DFT results

When a Co atom occupying a Fe lattice site in Sc3FeSi3 (C2/m) (1/6 substitution) is calculated with r²SCAN, the ΔE_sub is -0.7 eV.
When a Hf atom occupying a Zr lattice site (14-fold site) in Zr3AlN (Cmcm) (1/18 substitution) is calculated with optB88-vdW (remark: doubtful: it includes the strain energy of another functional's geometry), the ΔE_sub is 0.0 eV.
We ran HSE on a Pb atom occupying an Y lattice site (site 2 of 3) in B-type Y2O3 (1/12 substitution) and found that its ΔE_sub is 8.1 eV.
When a Br atom occupying a N lattice site in MnN (Fm-3m) (1/16 substitution) is calculated with r²SCAN (remark: not the ground state; doubtful: it includes the strain energy of another functional's geometry), the ΔE_sub is 4.7 eV.
We ran GGA-PBEsol on a Be atom occupying a Ge lattice site in chalcopyrite ZnGeP2 (1/10 substitution) and found that its ΔE_sub is 1.0 eV.
When a W atom occupying a Sc lattice site in ScNiZn4 (Pmma) (1/4 substitution) is calculated with HSE, the ΔE_sub is 3.2 eV.
When an In atom occupying a Sb lattice site in Ca2Pd6Sb3 (P31m) (1/9 substitution) is calculated with r2SCAN+SOC (remark: doubtful: it includes the strain energy of another functional's geometry), the ΔE_sub is 0.7 eV.
When S substituting for N in Yb2CN2O2 (P-3m1) (1 in 8) is calculated with GGA-PBEsol, the ΔE_sub is 0.3 eV.